Within r²SCAN+rVV10, KSeO2F in Pnma is found to have a volumetric mass density of 3.19 g/cc, a ΔE vs. competing phases of -13 meV per atom and a cohesive energy per atom of 3.73 eV per atom.